* hexagonal MoC (molybdenum monocarbide) (space group P6̄m2, no. 187), Al in solid solution, chemical potentials bounded by the elemental phases or spontaneous vacancy formation, competing compounds not considered: PBEsol on r²SCAN geometries (remark: the same calculation in r2SCAN missed its lab check; this route is in doubt) Q (V_C mechanism, equilibrium, Mo-rich, from the most stable site) 5.66 eV, C-rich equilibrium activation enthalpy of diffusion via V_C, with its most stable site as the zero of energy 7.01 eV
* cubic TiC (titanium monocarbide) (space group Fm3̄m, no. 225), Cu in solid solution, chemical potentials bounded by the elemental phases or spontaneous vacancy formation, competing compounds not considered: RPBE on r²SCAN geometries (remark: the same calculation in r2SCAN missed its lab check) Q (V_C mechanism, equilibrium, Ti-rich, from the most stable site) 2.38 eV, C-rich equilibrium activation enthalpy of diffusion via V_C, with its most stable site as the zero of energy 2.88 eV